| Compound | Symmetry | System | Method | Result |
|---|---|---|---|---|
| Hf2NCl | P-6m2 | - | PET-OMat-S (machine-learned potential) | lowest optical-branch frequency at the BZ center (negative for an imaginary mode) 75.27 cm⁻¹ |
| Pb2SnHfO6 | P4/mmm | - | SevenNet-l3i5 (machine-learned potential) | lowest optical-branch frequency at the BZ center (negative for an imaginary mode) -101.5 cm⁻¹ |
| behierite (BTaO4) | - | - | GGA-PBEsol | lowest optical-branch frequency at the BZ center (negative for an imaginary mode) 151.8 cm⁻¹; mean high-frequency relative permittivity 5.157; direction-averaged n(0) 2.271; linear birefringence (e-ray index minus o-ray index) -0.004 |
| TlSe (thallium monoselenide) | I4/mcm | - | LDA | lowest optical-branch frequency at the BZ center (negative for an imaginary mode) 19.92 cm⁻¹ |
| ScGaS3 | P3m1 | under 1 GPa pressure | PBE+D3(BJ) | lowest optical-branch frequency at the BZ center (negative for an imaginary mode) 55.65 cm⁻¹ |
| Bi2ScIn3N6 | C2 | - | PET-MAD-S 1.6 (machine-learned potential) | lowest optical-branch frequency at the BZ center (negative for an imaginary mode) -111.8 cm⁻¹ |
| GaAlNP | P3m1 | +1.2% uniaxial strain along [11-20] | GGA-PBEsol | lowest optical-branch frequency at the BZ center (negative for an imaginary mode) 108.3 cm⁻¹ |
| WSSe | - | sheet, +3% uniaxial strain in its plane, at right angles to a shortest lattice vector | Stillinger-Weber (force field) | lowest optical-branch frequency at the BZ center (negative for an imaginary mode) 124.6 cm⁻¹ |
| TaNbP2 | P-6 | - | PET-OMat-S (machine-learned potential) | lowest optical-branch frequency at the BZ center (negative for an imaginary mode) -41.31 cm⁻¹ |
| δ-titanium nitride | - | (110) in-plane biaxial strain of +1% | MEAM (force field) | lowest optical-branch frequency at the BZ center (negative for an imaginary mode) 514.1 cm⁻¹ |
| Al6P5As | P3m1 | - | SevenNet-0 (machine-learned potential) | lowest optical-branch frequency at the BZ center (negative for an imaginary mode) 51.21 cm⁻¹ |
| Heusler LiAg2In | Fm-3m | - | r²SCAN | lowest optical-branch frequency at the BZ center (negative for an imaginary mode) 87.10 cm⁻¹ |
| GaAlAsSb | R3m | (0001) in-plane biaxial strain of +1% | PET-OMat-S (machine-learned potential) | lowest optical-branch frequency at the BZ center (negative for an imaginary mode) 50.99 cm⁻¹ |
| Ti2N2ClBr | Pmm2 | - | SevenNet-0+D3(BJ) (machine-learned potential) | lowest optical-branch frequency at the BZ center (negative for an imaginary mode) 59.48 cm⁻¹ |
| KBa2PCl2 | P-6m2 | - | PET-OMat-S (machine-learned potential) | lowest optical-branch frequency at the BZ center (negative for an imaginary mode) 43.34 cm⁻¹ |
| HfSSe | P3m1 | +4.5% shear strain between [0001] and [1-100] | r2SCAN+rVV10 | lowest optical-branch frequency at the BZ center (negative for an imaginary mode) 114.4 cm⁻¹ |
| LiBiGe2O6 | P4/mmm | under 12 GPa pressure | PET-OMat-S (machine-learned potential) | lowest optical-branch frequency at the BZ center (negative for an imaginary mode) -198.9 cm⁻¹ |
| Ta2ZrSi6 | C222 | - | MACE-MPA-0 (machine-learned potential) | lowest optical-branch frequency at the BZ center (negative for an imaginary mode) 115.8 cm⁻¹ |
| LaAu | Cmcm | (001) in-plane biaxial strain of -1% | r²SCAN | lowest optical-branch frequency at the BZ center (negative for an imaginary mode) 61.69 cm⁻¹ |
| ScInAl2N4 | Pm | - | PET-OMat-S (machine-learned potential) | lowest optical-branch frequency at the BZ center (negative for an imaginary mode) 117.0 cm⁻¹ |
| delafossite CuRhO2 | R-3m | +1.2% biaxial strain in the (0001) plane | GGA-PBE | lowest optical-branch frequency at the BZ center (negative for an imaginary mode) 131.7 cm⁻¹ |
| NiCu2 | Fm-3m | - | r²SCAN | lowest optical-branch frequency at the BZ center (negative for an imaginary mode) 184.6 cm⁻¹ |
| ReO3-type tungsten trioxide | - | biaxially strained by +1.5% in the (001) plane, cell otherwise fixed | PET-OMat-S (machine-learned potential) | lowest optical-branch frequency at the BZ center (negative for an imaginary mode) -136.1 cm⁻¹ |
| Ba2RuSnO6 | P4/mmm | - | GGA-PBEsol | lowest optical-branch frequency at the BZ center (negative for an imaginary mode) 92.41 cm⁻¹ |